Calculated properties

crystal & space group & system & functional & remark & conduction-band effective mass [m_0] & measured \\
\hline
4H-SiC & P63mc & -0.5% biaxial strain in the (10-10) plane & GFN1-xTB (tight binding) & doubtful & 0.54 & unstrained SiC (4H, P63mc): electron mass = 0.4 m_e (per valley with 3 valleys, used for Richardson constant on (0001)) \\